1. SnSiO4 [P-421m], -0.75% biaxial strain in the (001) plane: HSE06@PBE theoretical smallest direct gap 3.649 eV
2. Fe8Co5Pd3 [Cmm2], +1.5% biaxial strain in the (001) plane: EAM (force field) (remark: doubtful: it relaxed to a cell whose proportions differ from the given one's by over 8%) mean atomic volume 12.2 A^3/atom